Computed values

| Crystal | Symmetry | System | Functional | Remark | Formation energy E_f [eV] |
|---|---|---|---|---|---|
| In₃Se₂S | C2/m | neutral antisite sulfur on the selenium sublattice (SSe) (site 2 of 2), 36-atom cell, from the pure elements | rVV10 | - | -0.28 |
| Hf₂ZrFe₉ | R-3m | neutral vacancy on the hafnium sublattice (VHf), 36-atom cell, from the pure elements | DFT (r2SCAN) | doubtful: it includes the strain energy of another functional's geometry | 3.96 |
| yttrium scandate (YScO₃) | R-3 | neutral vacancy on the scandium sublattice (VSc), 40-atom cell, from the pure elements | hybrid DFT (HSE06) | doubtful: it includes the strain energy of another functional's geometry | 14.42 |
| Zn4SSe3 | Cm | neutral Se vacancy (site 2 of 3), 32-atom cell, from the pure elements | PET-OMAD-S (machine-learned potential) | - | 3.28 |
| ScNiAlO₄ | Imma | neutral antisite scandium on the nickel sublattice (ScNi), 28-atom cell, from the pure elements | DFT (r2SCAN) | not the ground state | -4.16 |
| AgIn₆Au₅Sn₃ | P1 | neutral antisite tin on the gold sublattice (SnAu) (next to 1 Ag, 6 In and 1 Sn), 30-atom cell, from the pure elements | DFT-PBEsol | - | 1.00 |
| GaAl4P4As | Cm | neutral Ga interstitial, 30-atom cell, from the pure elements | DFT (r2SCAN) | - | 3.87 |
| InGa₂N₂As | P3m1 | neutral vacancy on the arsenic sublattice (VAs), 24-atom cell, from the pure elements | rMS-RPBEl | doubtful: the cell isn't fully relaxed | 1.40 |
| BaAg2SiSe2Te2 | C2 | neutral Ba vacancy, 32-atom cell, from the pure elements | DFT (r2SCAN) | - | 5.54 |
| Ti2FeCoSb2 | I-42d | neutral Fe-on-Co antisite, 24-atom cell, from the pure elements | DFT-PBEsol | - | 0.92 |
| Nb₄VC₂N₃ | P3m1 | neutral vacancy on the nitrogen sublattice (v(N)) (site 3 of 3), 40-atom cell, from the pure elements | r2SCAN+D3(BJ) | - | 3.80 |
| Ca₂Ir₂Al₃ | C2/m | neutral antisite iridium on the aluminum sublattice (IrAl) (next to 3 Al and 3 Ir), 28-atom cell, from the pure elements | DFT-PBEsol | - | 1.46 |
| Pd₁₃Tl₉ | P-3m1 | neutral vacancy on the thallium sublattice (VTl) (site 2 of 3), 44-atom cell, Tl-rich | DFT-PBEsol | doubtful | 1.94 |
| CaPd₂In₇ | I4/mmm | neutral vacancy on the palladium sublattice (VPd), 30-atom cell, from the pure elements | SevenNet-0 (machine-learned potential) | - | 1.40 |
| AlSbSe4 | C2/m | neutral Al vacancy, 36-atom cell, from the pure elements | HSE06+D3(BJ) | doubtful: it includes the strain energy of another functional's geometry | 3.58 |
| Hf₄AuS₈ | I-4m2 | neutral gold self-interstitial (Auᵢ), 26-atom cell, from the pure elements | OFR2 | doubtful: it includes the strain energy of another functional's geometry | 1.19 |
| Nb3AlC2N2 | P3m1 | neutral N vacancy (next to 1 Al and 3 Nb), 32-atom cell, from the pure elements | rMS-RPBEl | doubtful: it includes the strain energy of another functional's geometry | 1.91 |
| HfAsO₄F | C2/m | neutral vacancy on the arsenic sublattice (VAs), 28-atom cell, from the pure elements | DFT-PBEsol | - | 9.07 |
| Y₄GeBi₂Te | P2/m | neutral vacancy on the bismuth sublattice (VBi) (site 1 of 2), 32-atom cell, from the pure elements | DFT (r2SCAN) | - | 2.89 |
| Ca2PtAl3 | P63/mmc | neutral Ca vacancy, 36-atom cell, from the pure elements | MS-PBEl | doubtful: it includes the strain energy of another functional's geometry | 1.82 |
| ordered Cd₀.₈₇₅Hg₀.₁₂₅S₀.₂₅Se₀.₇₅ | P3m1 | neutral vacancy on the sulfur sublattice (VS) (next to 4 Cd), 32-atom cell, from the pure elements | hybrid DFT (HSE06) | doubtful: it includes the strain energy of another functional's geometry | 3.08 |
| Ba3ScFe2O9 | P-3m1 | neutral Fe vacancy, 30-atom cell, from the pure elements | DFT-PBEsol | - | 7.58 |
| MgRh2BiO6 | R3 | neutral O vacancy (3-fold site), 40-atom cell, from the pure elements | SevenNet-0 (machine-learned potential) | - | 2.46 |
| Ga₂AlSb₃ | Cm | neutral vacancy on the antimony sublattice (VSb) (next to 1 Al and 3 Ga), 36-atom cell, from the pure elements | DFT-PBEsol | doubtful | 2.66 |
| CsBeBr₃ | C2/m | neutral vacancy on the cesium sublattice (VCs), 40-atom cell, from the pure elements | SevenNet-0 (machine-learned potential) | - | 3.33 |
| Nb3Cr | Fm-3m | neutral Nb vacancy (next to 4 Cr and 4 Nb), 32-atom cell, Nb-rich | DFT-PBEsol | - | 3.19 |
| SrAg₂GaSn | I4mm | neutral vacancy on the strontium sublattice (VSr), 25-atom cell, from the pure elements | DFT-PBEsol | - | 3.44 |
| ordered La₄Ge₂.₅Sn₀.₅ | I-4 | neutral germanium self-interstitial (Geᵢ), 28-atom cell, from the pure elements | DFT (r2SCAN) | - | 0.77 |
| Sc₂SbTe | R-3m | neutral vacancy on the scandium sublattice (VSc), 28-atom cell, from the pure elements | hybrid DFT (HSE06) | doubtful: it includes the strain energy of another functional's geometry | 0.99 |
| PdNb₂S₂Se₄ | C2/m | neutral interstitial oxygen atom (Oᵢ), 27-atom cell, from the pure elements | SevenNet-l3i5 (machine-learned potential) | doubtful: it includes the strain energy of another functional's geometry | -0.14 |
| ScInGe₂O₇ | C2 | neutral indium self-interstitial (Inᵢ), 33-atom cell, from the pure elements | MACE-MPA-0 (machine-learned potential) | - | 2.81 |
| SrHf₃N₄ | P6₃/mmc | neutral vacancy on the nitrogen sublattice (VN) (3-fold site), 48-atom cell, from the pure elements | DFT (r2SCAN) | - | 4.28 |